Simulation summary

yttrium rhodium telluride YRhTe in F-43m; r2SCAN; static ε_r 19.0
La3(SeO3)4F in P6_3mc; r2SCAN (remark: has imaginary modes); static ε_r 7.8
yttrium nickel titanium oxide Y2NiTiO6 in P2_1/c; r2SCAN+U and HSE06; static ε_r 22.5
La2Se2S in Cmc2_1; r2SCAN and r2SCAN+rVV10; static ε_r 18.2